Compound	Space group	Case	Theory	Remark	Result
Sc4SiGe3O14	P1	-	r²SCAN	-	directionally averaged hole effective mass (harmonic mean) 1.692 mₑ; excess enthalpy over a mechanical mixture of P21/c Sc2Si2O7 and P21/c Sc2Ge2O7 3.825 meV per atom
CdSbO3	R3, No. 146	-	r²SCAN	-	directionally averaged hole effective mass (harmonic mean) 2.213 mₑ; arithmetic mean of the Voigt and Reuss shear moduli 14.01 GPa; Young's modulus (Voigt–Reuss–Hill average) 40.49 GPa; C11 182.6 GPa; C12 172.1 GPa; C13 76.58 GPa
Ba4Te3Se	Im-3m, No. 229	-	PBEsol	-	directionally averaged hole effective mass (harmonic mean) 0.259 mₑ; arithmetic mean of the Voigt and Reuss shear moduli 18.91 GPa; Young's modulus (Voigt–Reuss–Hill average) 48.63 GPa; highest Γ-point phonon frequency of the simulation cell 110.9 cm^-1; ν (Hill average) 0.286; polycrystalline longitudinal sound velocity 3.227 km s⁻¹
InSiTe3	C2/m	-	r2SCAN+D3(BJ)	-	directionally averaged hole effective mass (harmonic mean) 0.422 mₑ
HfS2	R-3m, No. 166	nanosheet, 1 layer	MGGAC	-	directionally averaged hole effective mass (harmonic mean) 0.288 mₑ
BiSb7O14	P1	-	r²SCAN	doubtful	directionally averaged hole effective mass (harmonic mean) 2.122 mₑ
SrY2F8	C2, No. 5	-	r2SCAN+SOC	doubtful	directionally averaged hole effective mass (harmonic mean) 2.804 mₑ
NaSbSe2	C2/m	-	TASK	doubtful	directionally averaged hole effective mass (harmonic mean) 0.784 mₑ
PbCdBr2I2	C2/m, No. 12	nanosheet, 1 layer	HSE06+D3(BJ)	doubtful	directionally averaged hole effective mass (harmonic mean) 0.805 mₑ
Cu4SnSiS6	Cm, No. 8	-	HSE06	doubtful	directionally averaged hole effective mass (harmonic mean) 0.979 mₑ
Ga3Al2P2Sb3	Cm	-	PBEsol	-	directionally averaged hole effective mass (harmonic mean) 0.241 mₑ; arithmetic mean of the Voigt and Reuss shear moduli 36.56 GPa; Young's modulus (Voigt–Reuss–Hill average) 92.13 GPa; ν (Hill average) 0.260; empirically predicted hardness HV 5.521 GPa
Pb2Ti3O8	C2/m, No. 12	-	optPBE-vdW	-	directionally averaged hole effective mass (harmonic mean) 0.748 mₑ